According to MEAM (force field), Co2FeNi (P3m1) has a bulk modulus of 198 GPa.
At the mBJ level, Ag2CdS2SeSnTe (Cm) shows a theoretical band gap of 0.77 eV.